Task: estimate the DD-RSH-CAM result for Pd at the Y position in YAl3N4 (space group Cm, no. 8) (alloy with an ordered atomic arrangement).
Answer: nearest-neighbour Pd–N distance, charge state -1 2.11 Å, off-centre displacement of the Pd atom at charge -1 0.09 Å, nearest-neighbour Pd–N distance, charge state -2 2.10 Å, off-centre displacement of the Pd atom at charge -2 0.48 Å, nearest-neighbour Pd–N distance, charge state -3 2.07 Å and off-centre displacement of the Pd atom at charge -3 0.72 Å

Q: What does r2SCAN+rVV10 give for a shorted capacitor of polar (Pca21) Hf0.5Zr0.5O2 (001) on Ti-ended TiN(111) and under Nb-ended NbN(111) (8 cation planes thick, ordered alloy, rock-salt TiN and rock-salt NbN strained to fit the film, abrupt single-domain model, polarization counted from cubic fluorite, polarized away from the top interface, at the interface that the polarization points toward) (remark: not checked against measurements; an electrode reconstructed; the film became distorted at an interface; the film reconstructed here)?
A: The interplanar distance from the film's interfacial cation layer to the nearest electrode plane is 2.63 Å, the buckling of the first electrode layer is 0.19 Å, the σ_Bader (electrode half next to the interface) is 5.81 e/nm², the average Bader charge of the film's outermost O atoms is -1.41 e and the maximum protrusion of film oxygen beyond the film's outermost cations is 1.55 Å.

Q: What does r2SCAN molecular dynamics give for one impact of a neutral 35 eV Ar atom on bare Cu(111) surface (normal impact on a slab at 0 K, aimed 0.1 Å away from the topmost Cu, with a top Cu atom 0.10 Å off the incident axis and another Cu, 2.1 Å deep, 1.36 Å off it, signed depth from the topmost host atom, negative outward) (remark: one trajectory, not a mean)?
A: The change in potential energy ΔU at t = 517.2 fs is 6.78 eV.

Task: estimate the rev-vdW-DF2 result for the AlH(CH3) adsorbate on the Al3Sc(111) slab with mixed Al–Sc termination and a pre-existing Cl adlayer of 8.6 atoms/nm² (slab cell with a surface area of 1.16 nm²) (remark: this method missed its lab check on clean surfaces; an adsorbed state may be short-lived; it binds differently on the clean surface).
Answer: E_ads − E_ads(clean surface), positive if weaker 0.29 eV

Task: estimate the HSE06 result for Y at the Ca position in cubic calcium difluoride (net magnetization 1 μB (q = 0), 0 μB (q = -1), metastable geometry for q = 0) (remark: one charge is never the lowest (negative U); such barriers missed their lab check, and real ones can be far lower).
Answer: classical electron trapping barrier from configuration-coordinate potential energy curves, defect charge 0 before capture 0.02 eV and Marcus barrier for electron capture in charge state 0 0.02 eV

Q: What does r2SCAN ΔSCF on r2SCAN+rVV10 geometries give for a C atom (in C8H20N2OTa; bonded to 3 H and C; C-C 1.52 Å) of the adsorbed product of the step O-Ta(NtBu)(NEt2)2* + H2O → O-Ta(NtBu)(NEt2)(OH)* + HNEt2 (earlier: Ta(NtBu)(NEt2)3 binds at O-H and loses NEt2 as HNEt2) on amorphous Ta2O5 surface at a coverage of 4.7 OH per nm² (adsorbate coverage of 0.79 per nm²) (remark: not checked against measurements; one small patch, and a learned potential made the glass; the surface is metastable, as it has a lower form; the product may have lower forms)?
A: The core-level C 1s binding-energy shift (relative to C bonded to 3 H and C in gaseous Ta(NtBu)(NEt2)3, C-C 1.53 Å) is 0.03 eV, the initial-state part of the C 1s shift (relative to C bonded to 3 H and C in gaseous Ta(NtBu)(NEt2)3, C-C 1.53 Å) is 0.78 eV and the final-state (screening) part of the C 1s shift (relative to C bonded to 3 H and C in gaseous Ta(NtBu)(NEt2)3, C-C 1.53 Å) is -0.75 eV.

Task: estimate the r2SCAN result for the recoil ejection of MgF4 from the surface of MgO(100) slab, bare before O was replaced by 2 F at 5.7 per nm² (MgF4 kicked as a unit along the outward surface normal, shared ligands included, bound by 1 Mg-O and 8 F-Mg bonds, Mg 0.16 Å below the topmost atom, 1.41 nm² supercell, T = 0 K).
Answer: Mg–O bond length to the surface before the recoil 1.97 Å, mean length of its F–Mg bonds with the surface prior to the kick 2.06 Å, mean Mg-F bond length within the group before the kick 1.94 Å, net Bader charge on the group before the kick -1.79 e, pre-kick Bader charge of the kicked Mg 1.69 e and mean Bader charge ⟨q_Mg⟩ of its bonding partners before the recoil 1.68 e

Q: What does DD-PBE0 on r2SCAN geometries give for an added Mo atom in borophosphosilicate glass, 3 B + 2 P per 14 Si (Fermi energy at midgap) (remark: not checked against measurements; the glass is a bond-switching model; no lower charge was tried)?
A: The thermodynamically stable charge state is 2 e.

Q: What does LDA give for wurtzite-structure Al0.67Sc0.33N containing 2.08 at.% zinc and 2.08 at.% silicon relative to total cations (stress-free, single Al30Sc16SiZnN48 special quasirandom structure, collective polarization reversal through the hexagonal-BN-like intermediate) (remark: not checked against measurements)?
A: The polarization switching barrier is 51.1 meV per formula unit, the E_reversed − E_initial (dopants fixed in place) is 7.4 meV per formula unit and the Ps = ΔP/2 along the c axis is 109.8 μC/cm2.

Q: What does r2SCAN+rVV10 give for the ligand transfer F* + TiCl4 → Cl* + TiFCl3, which hands Cl to a top Sn atom (originally bonded to 6 F; already with 1 Cl in place of as many F) on SnF4 (001) (1.65 nm² slab cell) (remark: this method missed its lab check on barriers; a lower path may exist; the saddle may be that of another motion)?
A: The Ea from the adsorbed state is 0.71 eV, the ΔETS (relative to the separated reactants) is 0.29 eV and the reverse barrier from the adsorbed products is 0.08 eV.

Q: What does RPBE//rev-vdW-DF2 give for Ir(cod)Cp adsorbed on Ir(111) precovered with 7.4 O per nm² (1.61 nm² cell, cod: 1,5-cyclooctadiene) (remark: the same calculation in rev-vdW-DF2 missed its lab check on clean surfaces)?
A: The formation energy (against Ir(cod)Cp(g)) is 0.21 eV and the E_ads − E_ads(clean surface), positive if weaker is -0.29 eV.

Q: What does harmonic transition-state theory on r2SCAN+rVV10//rev-vdW-DF2 give for the reaction Ru(acac)2(CO)2* + O* → Ru(acac)2(CO)* + CO2* on Ru(0001) precovered with 7.5 O per nm² (1.59 nm² cell, acac: acetylacetonate) (remark: the same calculation in rev-vdW-DF2 missed its lab check on clean surfaces' barriers; only an estimate, as no saddle converged; may be too fast, as any rise to the separated fragments isn't counted)?
A: The log10 of the forward rate constant in site⁻¹ s⁻¹ at 200 °C and unit coverages is -7.8, the log10 of the forward rate constant in site⁻¹ s⁻¹ at 300 °C and unit coverages is -4.2 and the log10 of the forward rate constant in site⁻¹ s⁻¹ at 400 °C and unit coverages is -1.6.

Task: estimate the HSE06 result for As at the N position in wurtzite aluminium nitride (space group P6_3mc, no. 186) (overall spin moment 2 μB when the defect charge is +2, 1 μB when it is +1) (remark: the spin is unsure; such barriers missed their lab check, and real ones can be far lower).
Answer: classical hole-capture energy barrier from the crossing of the configuration-coordinate curves, initial charge +1 0.00 eV and activation barrier for capture of a hole at charge +1, Marcus model 0.00 eV

Task: estimate the r2SCAN+rVV10//rev-vdW-DF2 result for the reaction Al(N(CH3)2)3* → Al(N(CH3)2)2* + N(CH3)2* on Al/Ni-terminated NiAl(110) precovered with 2.4 dmap per nm² (1.64 nm² cell, dmap: 1-dimethylamino-2-propoxide) (remark: the same calculation in rev-vdW-DF2 missed its lab check on clean surfaces' barriers; the layer has a lower arrangement that the search missed; the surface itself rearranges; the layer rearranges into a higher form than its reference, and a lower one may exist; any barrier to entering the layer is left out).
Answer: transition-state energy referenced to the vapour-phase reactant 0.07 eV

Q: What does HSE06-D3(BJ)//r2SCAN+rVV10 give for the ligand transfer F* + BBr3 → Br* + BFBr2, which hands Br to a top Li atom (originally bonded to 5 F) on LiF (100) (1.18 nm² slab cell) (remark: not checked against measurements)?
A: The E_ads before reaction (negative = bound) is -1.18 eV, the E_rxn, isolated reactants to isolated products is -0.54 eV, the ΔE_rxn (separated reactants → adsorbed products, before desorption) is -1.07 eV and the desorption energy (E_des) of the gas-phase product is 0.53 eV.

Task: estimate the TASK result for an O vacancy near the interface of amorphous HfO2 on monolayer WSe2 (4.6 Å into the amorphous HfO2 from interface 1, at a site bonded to 4 Hf) (remark: one site in one model; one charge is only metastable; a lower structure may be missing; the same calculation in HSE06 missed its lab check).
Answer: Fermi level at the +2/+1 charge-state crossover, relative to the monolayer WSe2 VBM 2.09 eV and Fermi level at the +2/0 charge-state crossover, relative to the monolayer WSe2 VBM 1.85 eV

Q: What does PBEsol on r2SCAN geometries give for vacancy-assisted Sn migration in TiTaN2 (space group I4_1/amd, no. 141) (ordered alloy, substitutional on the N site, paired with a N vacancy) (remark: the same calculation in r2SCAN missed its lab check; diffusion in real samples may be far faster)?
A: The diffusion activation energy at the equilibrium vacancy concentration, N2 reference is 3.95 eV.

Q: What does PBEsol + Landauer transport give for the bcc W Σ3 (112)[1-10] coherent twin boundary with Ti at the boundary (solute in place of W, solute density per area 1.36 nm⁻²) (remark: the same calculation in r2SCAN missed its lab check on pure metals' clean boundaries; the solute hardly binds there; the solute's site lies off the boundary plane; the functionals differ widely on the added resistance; may not be converged)?
A: The ΔγGB (specific resistance change from the clean GB) is 0.074 fΩ m², the specific resistance is 1.04 fΩ m², the average electron reflection coefficient is 48.9 % and the G/A (Landauer) is 0.4713 ×10¹⁵ S/m².

Task: estimate the HISS result for vanadium (V, which isn't a vacancy) on Zr's site in monoclinic ZrO2 (space group P21/c) (net spin 0 μB at charge +1 and 1 μB at charge 0) (remark: such values missed their lab check).
Answer: vertical PL energy, conduction band electron captured by the defect at q = +1 2.93 eV and vertical electron photoionization energy of the defect in charge state 0 5.49 eV

Q: What does r2SCAN give for a freestanding 0.76-nm-thick (111)-oriented thin film of CoSi (cobalt monosilicide) (space group P2_13, no. 198) (12-layer film with dissimilar terminations: Co on top, cut 0.71 Å above the Si layer below it, 3 H/nm² adsorbed as an ordered layer on the top surface) (remark: magnetic here, unlike the bulk, perhaps spuriously)?
A: The relaxed interlayer distance between layers 1 and 2 from the top is 0.498 Å, the relaxed interlayer distance between layers 2 and 3 from the top is 0.761 Å and the relaxed interlayer distance between layers 3 and 4 from the top is 0.882 Å.

Task: estimate the r2SCAN with a full core hole result for an O atom (of a hydroxyl; neighbours In at 2.18 Å (which has 5 O), In at 2.22 Å (6 O), In at 2.55 Å (6 O); H at 0.971 Å; 0.97 Å from the defect) at interstitial H (charge +1; as a hydroxyl; nearest metals In at 2.6 Å, In at 2.7 Å, In at 2.7 Å, Zn at 2.9 Å and Ga at 2.9 Å) in non-crystalline In–Ga–Zn oxide with [In]:[Ga]:[Zn] = 5:1:6 (remark: such values missed their lab check; a learned potential made the glass; includes a lasting rearrangement of the glass).
Answer: defect-induced shift of the same atom's O K-edge onset 2.15 eV and defect-induced shift of the same atom's O K-edge absorption centroid 0.88 eV

Q: What does transition-state theory on rev-vdW-DF2//r2SCAN+rVV10 give for the ligand transfer F* + In(CH3)3 → CH3* + InF(CH3)2, which hands CH3 to a top Si atom (originally bonded to 3 N and 1 F) on β-Si3N4(0001) (θ_F = 6.0 nm⁻², θ_NH = 6.0 nm⁻²) (1.50 nm² slab cell) (remark: r2SCAN+rVV10 missed its lab check on barriers; a higher saddle may lie on the way)?
A: The log10 of the rate per empty site in s⁻¹ for gas-phase reactant at 1 Torr crossing the barrier at 150 °C is -17.8, the log10 of the rate per empty site in s⁻¹ for gas-phase reactant at 1 Torr crossing the barrier at 250 °C is -14.7, the log10 of the rate per empty site in s⁻¹ for gas-phase reactant at 1 Torr crossing the barrier at 350 °C is -12.5, the log10 of the rate coefficient in s⁻¹ for crossing the activation barrier from the adsorbed state, 150 °C is -10.1, the log10 of the rate coefficient in s⁻¹ for crossing the activation barrier from the adsorbed state, 250 °C is -6.1 and the log10 of the rate coefficient in s⁻¹ for crossing the activation barrier from the adsorbed state, 350 °C is -3.3.

Task: estimate the r2SCAN+rVV10 result for an adsorbed 6-atom Pt cluster on hydroxylated monoclinic-phase HfO2(-111) carrying 2.3 terminal and 2.3 bridging OH per nm² (lowest-energy non-flat-lying structure).
Answer: minimum Pt–Pt distance within the cluster 2.43 Å, shortest distance to a surface O atom 2.10 Å, Bader net charge on the supported cluster (positive = electron-deficient) -0.22 e, net spin magnetisation of the cluster by Hirshfeld partitioning 0.0 μB and cluster adhesion energy referenced to the unrelaxed gas-phase cluster in its supported shape (positive means bound) 7.72 eV

Task: estimate the RPBE//r2SCAN+rVV10 result for the reaction O-Co(iPr-amd)* + HCOOH → O-Co(O2CH)* + HiPr-amd (co-reactant's ligand exchange; following O-H* + Co(iPr-amd)2 → O-Co(iPr-amd)* + HiPr-amd; the grafted Co is bonded to one O and one OH of the surface; iPr-amd = N,N'-diisopropylacetamidinato) on alpha-cristobalite SiO2 (101) surface, single silanol coverage 4.9 /nm² (in-plane supercell area 1.63 nm²) (remark: r2SCAN+rVV10 missed its lab check on barriers; a lower path may exist; the reference surface isn't in its lowest form; the reference surface relaxed to a lower form).
Answer: Ea from the adsorbed state 0.14 eV, energy of the transition state above the separated reactants -0.06 eV, reverse barrier from the adsorbed products 0.80 eV and ΔE‡_overall, largest rise from any state to a subsequent one, desorption step included 0.36 eV

Q: What does r2SCAN give for near-interface V_Ge in a SiO2/Si0.5Ge0.5(001) stack (Si0.5Ge0.5 strained to the Si lattice) (at a depth of 9.1 Å in the Si0.5Ge0.5 from interface 2, with 2 Ge + 2 Si as nearest neighbors) (remark: one site in one model; a nearby site is lower; a lower state of another sort isn't counted; not converged with the cell's size; the same calculation in HSE06 missed its lab check)?
A: The defect effective U parameter centered on charge state -1 is 0.40 eV, the defect effective U parameter centered on charge state -2 is 0.42 eV and the defect effective U parameter centered on charge state -3 is 0.28 eV.

Task: estimate the rev-vdW-DF2 result for an ordered monolayer of the sulfonic acid C18H38O3S (R-SO3H → RSO3* + H*, R = octadecyl, H* on a surface anion) on uncovered β-Ga2O3 (010) surface (remark: not checked against measurements; the uncoated surface has a lower, rebuilt form; a small difference, which magnifies errors).
Answer: reaction energy ΔEr per molecule inserted into the monolayer (from 1.46 to 2.91 molecules/nm², negative if downhill) -3.9 eV and reaction energy ΔEr per molecule inserted into the monolayer (from 2.91 to 4.37 molecules/nm², negative if downhill) -3.8 eV

Q: What does RPBE//r2SCAN+rVV10 give for the removal of one surface atom as Ti(g) on restructured form of adsorbate-free C54-TiSi2(001) after adsorbing 15.3 Br per nm² (1.57 nm² slab cell) (remark: not checked against measurements; a lower structure may exist; a rebuilt layer, which a real surface needn't reach; an upper bound; r2SCAN+rVV10's magnetism here may be an artefact)?
A: The energy required for removal at the least strongly held site found, any ligands being taken from the surface is 6.51 eV.

Q: What does r2SCAN give for a suspended 0.82 nm diameter [10-10]-oriented nanowire of Ta2N (tantalum heminitride) (space group P-3m1, no. 164) (wire stoichiometry Ta14N7, 21 atoms in the 1D unit cell) (remark: this method missed its lab check on elements' work functions; magnetic here, unlike the bulk, perhaps spuriously)?
A: The workfunction ϕ is 3.85 eV.

Task: estimate the RPBE//rev-vdW-DF2 result for H2O(a) → OH(a) + H(a) on the Mo(110) surface with a preadsorbed chlorine density of 8.9 atoms/nm² (slab cell with a surface area of 1.12 nm²) (remark: the layer rearranges into a higher form than its reference, and a lower one may exist; the barrier may be too high, as the path starts above the reactants' lowest state).
Answer: activation barrier for the back reaction starting from separately adsorbed products 1.65 eV

Q: What does PBEsol give for the step running along the [010] direction on the (100) facet of Pt (platinum) (space group Fm-3m, no. 225) (stepped (401) face without reconstruction, monolayer steps, 7.8 Å terrace width, 9-coordinate Pt atom counting bonds up to 3.32 Å)?
A: The outward displacement from the bulk position normal to the vicinal surface is 0.13 Å, the mean signed deviation of bond lengths from their bulk values is 0.1 % and the centre of the occupied d band (εd − EF) is -2.64 eV.

Task: estimate the ωB97M-V/C-PCM//B3LYP-D4 result for the aqueous-phase water attack that cleaves the Si-C bond of a low-k carbon-doped oxide model (the Si(CH3)(OH)2-CH3 cluster) (3 additional explicit waters, pure water, dissociative mechanism) (remark: this method missed its lab check; the change with temperature is unreliable).
Answer: log10(k_Eyring/s⁻¹) per bond at 80 °C in pure water -19.4 and log10(k_Eyring/s⁻¹) per bond at 160 °C in pure water -15.1

Q: What does r2SCAN give for Zn at the Mo(110)/β-Si3N4(0001) coincidence interface (1 solute per 1.05 nm², 15:2 surface unit cell match, twist angle 19.5°, Si3N4 strain 3.6% and 1.5%) (remark: not checked against measurements; an idealized interface, with no sites tried inside the Si3N4; the fracture surfaces are metastable)?
A: The ΔE_seg^s, bulk Mo substitutional site → Mo fracture surface (negative if segregation is favored) is -1.00 eV.